When trigonal SrAlGaGe2O8 (P3) is calculated with DFT-PBEsol, the effective mass of electrons is 0.42 m_e.
We ran r2SCAN+D3(BJ) on monoclinic Cd2HgAsI3 (Pm) and found that its effective mass of electrons is 0.17 m_e.
When KAsTe2 (R3m) is calculated with DFT-r2SCAN, the effective mass of electrons is 0.14 m_e.
When trigonal MoZnInF6 (P312) is calculated with HISS, the effective mass of electrons is 0.89 m_e.
We ran DFT-r2SCAN on tetragonal SrCa3Au2Sb2 (P-4m2) and found that its effective mass of electrons is 0.25 m_e.
We ran DFT-PBEsol on Sc4In3N7 (Immm) and found that its effective mass of electrons is 0.46 m_e.
When hexagonal CaHgO2 (P6_3/mmc) is calculated with MS0, the effective mass of electrons is 0.60 m_e.
When tetragonal Al3NP2 (P-4m2) is calculated with LAK, the effective mass of electrons is 0.30 m_e.
When triclinic Sr4AsP11 (P1) is calculated with optB88-vdW, the effective mass of electrons is 0.65 m_e.
When rhombohedral Al7P4Sb3 (R3m) is calculated with BEEF-vdW (remark: doubtful), the effective mass of electrons is 0.40 m_e.
We ran r2SCAN+D3(BJ)-ATM on orthorhombic La2OTe2 (Ibam) and found that its effective mass of electrons is 0.38 m_e.
When rhombohedral HgMg5S4Te2 (R3) is calculated with v2-sregTM, the effective mass of electrons is 0.27 m_e.
When rhombohedral Al6GaP3As4 (R3m) is calculated with DFT-PBEsol, the effective mass of electrons is 0.34 m_e.
We ran HLE16 on tetragonal Be2ZnHgS4 (P-42m) and found that its effective mass of electrons is 0.30 m_e.
When CaZrO3 (R-3) is calculated with vdW-DF3-opt1, the effective mass of electrons is 1.91 m_e.
When rhombohedral Ga5B3P8 (R3m) is calculated with DFT-PBEsol, the effective mass of electrons is 0.35 m_e.
When triclinic Cd2GeSiAsP3 (P1) is calculated with DFT-r2SCAN (remark: doubtful), the effective mass of electrons is 0.24 m_e.
When cubic Sc2Zr2O7 (Fd-3m) is calculated with DFT-PBEsol, the effective mass of electrons is 0.65 m_e.
When Cs2KH6N3 (Cm) is calculated with revTPSS, the effective mass of electrons is 0.43 m_e.
When monoclinic ZnBiS2I (C2/m) is calculated with mTASK, the effective mass of electrons is 0.63 m_e.
When monoclinic BeMgCd2TeSe3 (Cm) is calculated with DFT-r2SCAN, the effective mass of electrons is 0.17 m_e.
When MgY2HfO6 (R-3) is calculated with mBJ, the effective mass of electrons is 1.50 m_e.
We ran r2SCAN+D3(BJ) on triclinic H2InCl5 (P1) and found that its effective mass of electrons is 0.81 m_e.
When monoclinic Cs3RbAg2P2 (Pm) is calculated with DFT-HSE06, the effective mass of electrons is 0.43 m_e.